{"compound": "amorphous SiO2 slab bearing 4.1 OH per square nanometer of surface", "system": "band of the Si-O stretch of OH bonded to Si (the higher in wavenumber of 2 such; one mode per cell) at the reacting site after the step O-H* + O-Hf(OH)3* → (O)2Hf(OH)2* + H2O (earlier: HfCl4 binds at O-H and loses Cl as HCl, then H2O replaces the grafted group's Cl with OH, releasing HCl (three times)), supercell cross-section 1.5 nm²", "method": "rev-vdW-DF2", "remark": "such values missed their lab check in r2SCAN+rVV10; one small patch, and a learned potential made the glass; the product may have lower forms", "harmonic wavenumber [1/cm]": 1040}